According to DFT (r2SCAN), B2 Nb4 S1 Sn1 (11-20) in #187 (t_film = 6.6 Å) has a surface energy of 2.51 J/m2. According to DFT-PBEsol, a neutral As_i center in Al7 As6 Sb1 in #160 (42 atoms per supercell) (remark: doubtful: the moment doesn't fit the electron count, so bands are partly filled on this k-mesh) has a net spin moment of the cell of 0.876 μB and a largest spin moment on one atom of 0.196 μB. At the DFT (r2SCAN) level, Ni2 Sc1 Zr1 in #225 shows a density of states within about 0.2 eV of the Fermi level of 0.805 states/eV per atom and a mean Fermi velocity of 4.139 10⁵ m/s. At the DFT (LDA) level, a Ga_Co center in C2 Ca2 Co1 N2 in #72 (1-in-4 replacement) shows a density of states within about 0.4 eV of the Fermi level of 0.233 states/eV per atom. At the WC level, Ag2Ga4As2Se3S in C2 (remark: doubtful: it includes the strain energy of another functional's geometry) shows a formation energy of -0.37 eV/atom. According to r2SCAN+SOC, As1 Sc3 Te3 (010) in #11 (t_film = 9.9 Å) has an electron affinity of 4.94 eV. According to r2SCAN+D3(BJ), HfS3 (hafnium trisulfide) in #11 has a theoretical widest gap near the Fermi level of 1.442 eV and a theoretical gap between filled and empty levels of 1.442 eV. Experiment gives HfS3 (P21/m) an optical gap of 2.8 eV (ZrSe3 type, optical absorption). At the DFT (r2SCAN) level, an Ir_Rh center in Hf1 Ni2 Rh1 in #123 (1-in-8 replacement) shows a substitution energy of -0.04 eV. According to SevenNet-0 (machine-learned potential), a neutral V_O center (site 1 of 4) in Ba1 O8 P2 Th1 in #15 (48 atoms per supercell, pure elements as reference) has a formation energy of 4.77 eV. At the rigid-ion Morse (force field) level, ilmenite-type zinc metatitanate shows a volume of 10.4 Å³/atom. According to DFT (r2SCAN), C1 Ge1 Si1 Sn1 in #25 has a lattice constant a of 3.666 Å, a lattice constant b of 3.761 Å, a lattice constant c of 10.67 Å, a density of 5.224 g/cm³, a mean distance to the nearest neighbour of 2.225 Å and a shortest distance between two atoms of 2.061 Å. At the DFT (r2SCAN) level, C2 In1 Sn1 Ti4 (11-20) in #187 (t_film = 4.7 Å) shows a density of states within about 0.2 eV of the Fermi level of 0.687 states/eV per atom. According to DFT-PBEsol, neutral U on the Zn site in double perovskite Ba2UZnO6 (40 atoms per supercell) has a net spin moment of the cell of 4 μB. According to DFT-PBEsol, the (100) surface of Rb2AgAuH6 in I4/mmm (5.8 Å film) has an ionization energy of 4.47 eV. At the PBEsol+SOC level, a slab model of the (110) surface of Al1 Gd1 (t ≈ 8 Å, outermost Al atoms replaced with In) shows a density of states within about 0.2 eV of the Fermi level of 1.417 states/eV per atom, a largest spin moment on one atom of 6.909 μB and a largest orbital moment on one atom, in size of 0.097 μB. At the DFT (r2SCAN) level, a neutral V_Sb center (5-fold site) in Rh4 Sb3 Sr2 Y1 in #115 (30 atoms per supercell) shows a density of states within about 0.4 eV of the Fermi level of 0.596 states/eV per atom.